DFT results

Calculations on an ordered alloy with Se on 1 of 16 Mo sites in Mo (Im-3m) (neutral Mo15Se cell of symmetry Pm-3m, in tension along [100], other stresses relaxed) with r2SCAN yield a true tensile stress at 13.3% strain of 25.0 GPa, a true tensile stress at 15% strain of 24.5 GPa and a true tensile stress at 17.5% strain of 20.5 GPa.